Computed values

| crystal | symmetry | case | functional | remark | result |
|---|---|---|---|---|---|
| HfAuAg intermetallic | - | slab cut parallel to the (110) plane, about 8 Å thick | PBEsol | - | a 4.968 Å; cell parameter along the b axis 8.718 Å; average nearest-neighbor distance 2.858 Å; geometric thickness (center to center of the outermost atoms) 5.000 Å |
| calcium vanadium fluoride CaVF4 | I41md | - | HSE06 | - | a 7.088 Å; unit-cell parameter c 6.792 Å |
| CCaLa2Sn | P2/m | Ga_Sn defect, 1 in 6 | r2SCAN | - | a 5.046 Å; cell parameter along the b axis 5.189 Å; unit-cell parameter c 5.202 Å; average nearest-neighbor distance at the 12-coordinate dopant site 3.617 Å; relative change in volume per atom -0.625 % |
| Ge2SnTe4 | P-1 | Bi_Ge defect, 1 in 10 | PBEsol | - | a 4.067 Å; cell parameter along the b axis 7.124 Å; unit-cell parameter c 8.221 Å; average nearest-neighbor distance at the 6-coordinate dopant site 3.089 Å; relative change in volume per atom 2.198 % |
| GeRhSi2Sr | I4mm | As_Si defect, 1 in 10 | r2SCAN | - | a 4.312 Å; unit-cell parameter c 10.17 Å; average nearest-neighbor distance at the 4-coordinate dopant site 2.585 Å; relative change in volume per atom 0.854 % |
| Rb2PdH6 | Fm-3m | Ba substituting for Rb, 1 in 8 | r2SCAN | - | a 8.425 Å; average nearest-neighbor distance at the 12-coordinate dopant site 2.896 Å; relative change in volume per atom -3.513 % |
| nickel nitride Ni8N | Fm-3m | Pd_Ni defect (13-fold site), 1 in 32 | r2SCAN | - | a 7.183 Å; mean distance between the dopant and the closest atom 2.052 Å; relative change in volume per atom 1.524 % |
| ordered Sn0.25Si0.75 | C2/m | Ga_Sn defect, 25% Ga | r2SCAN | doubtful: two programs disagree under PBEsol | a 15.06 Å; unit-cell parameter c 6.956 Å |
| cesium bismuth bromide CsBi2Br7 | P-1 | Sn_Bi defect (site 2 of 2), 1 in 8 | HSE06 | - | a 7.847 Å; cell parameter along the b axis 9.915 Å; unit-cell parameter c 10.72 Å; average nearest-neighbor distance at the 6-coordinate dopant site 2.809 Å; relative change in volume per atom -0.657 % |
| AgBGeO4 | I-4 | - | r2SCAN | - | a 4.878 Å; unit-cell parameter c 7.042 Å; ρ_calc 5.060 g/cm^3; average nearest-neighbor distance 1.643 Å; minimum nearest-neighbour distance 1.480 Å |
| lithium hafnium nitride LiHf2N3 | C2/m | - | r2SCAN | - | a 5.552 Å; cell parameter along the b axis 3.206 Å; unit-cell parameter c 7.715 Å; ρ_calc 9.816 g/cm^3; average nearest-neighbor distance 2.177 Å; mean nearest-neighbour (NN) distance of hafnium for a coordination number of 6 2.213 Å |
| GaIn5P4Sb2 | P3m1 | - | r2SCAN | - | a 4.272 Å; unit-cell parameter c 21.10 Å |
| AsSSi | P-1 | - | HSE06+D3 | - | a 4.406 Å; cell parameter along the b axis 5.833 Å; unit-cell parameter c 6.267 Å; ρ_calc 3.123 g/cm^3; average nearest-neighbor distance 2.226 Å; mean nearest-neighbour (NN) distance of silicon for a coordination number of 4 2.267 Å |
| tantalum molybdenum chromium carbide Ta2Mo3CrC6 | P3m1 | Si_C defect (site 1 of 6), 1 in 24 | r2SCAN | - | a 2.944 Å; unit-cell parameter c 16.96 Å; average nearest-neighbor distance at the 6-coordinate dopant site 2.366 Å; relative change in volume per atom 2.068 % |
| ordered In0.25Al0.75Te | P63mc | Bi_Te defect (site 1 of 4), 1 in 24 | r²SCAN+D3(BJ) | - | a 4.150 Å; unit-cell parameter c 34.58 Å; average nearest-neighbor distance at the 3-coordinate dopant site 2.700 Å; relative change in volume per atom -0.268 % |
| Zr3Ir intermetallic | Pm-3n | - | r2SCAN | - | a 5.405 Å; ρ_calc 9.801 g/cm^3; average nearest-neighbor distance 2.782 Å; mean nearest-neighbour (NN) distance of zirconium for a coordination number of 14 3.140 Å |